DFT results

Within RPBE, interstitial O at the metastable form of the coincidence interface of NiAl(110) with N-terminated wurtzite AlN(000-1) (one solute atom per 0.93 nm², matched at 8:11 surface cells, rotated by 12.4°, AlN strained by 3.7% and -2.7%) (remark: not checked against measurements; an idealized interface, with no sites tried inside the AlN; the clean interface may be only metastable; it's nearly two separate defects in one place) is found to have a lowest segregation energy relative to an interstitial site in bulk NiAl (negative = favored) of -2.82 eV.